r²SCAN+rVV10 run on NH2-terminated α-cristobalite SiO2(101) at 4.9 NH2 nm⁻², etch step (*O)3Si(NH2) + HF(g) → (*O)2SiF(NH2) + *OH (HF breaking the Si-O back bond), 1.63 nm² supercell (remark: the saddle covers only a later part of the step; the surface is metastable, as it has a lower form; so low a frequency is only rough) finished: lower bound on the magnitude of the TS imaginary frequency = 83 cm⁻¹